Computed values

rev-vdW-DF2 predicts that Mo(CO)₆(ads) on Si-terminated t-MoSi₂(112) with preadsorbed Si (15.7 nm⁻²) (1.65 nm² surface supercell) (remark: the surface itself rearranges; the layer rearranges into a lower form than its reference; the search may have missed a lower arrangement of the layer; the layer is metastable) has a longest Mo-C bond length within the adsorbate of 2.07 Å and a C-O bond length within the adsorbate of 1.15 Å.